Computed values

With r2SCAN's bands fitted to HSE06's (with spin-orbit coupling), we obtain for Li<sub>2</sub>HgSiSe<sub>4</sub> (I-42m) a bandgap of the input band structure (HSE06 with SOC) of 2.16 eV.

With r2SCAN, of the electrons alone, at long wavelengths, we obtain for Mg<sub>5</sub>Te<sub>4</sub>S (I-4m2) a n<sub>max</sub> − n<sub>min</sub> of 0.015 and a refraction index of 2.198.

Calculations on MgMo3S4 (P-1) with r2SCAN meta-GGA yield a computed direct gap E<sub>g</sub>^dir of 1.44 eV.

Calculations on La<sub>3</sub>Si<sub>2</sub>O (C2/c) with r2SCAN meta-GGA yield an average volume per atom of 25.3 Å³/atom.